Computed values

Q: What does hybrid DFT (HSE06) give for Ag2Br3Cl (No. 6)?
A: The computed least direct gap is 1.08 eV.

Task: estimate the r²SCAN with spin–orbit coupling result for RbMg2Cd2As3 (No. 166).
Answer: valence spin splitting 0.00 meV, valence spin splitting coefficient α 0.00 eV Å, conduction spin splitting 0.00 meV and conduction spin splitting coefficient α 0.00 eV Å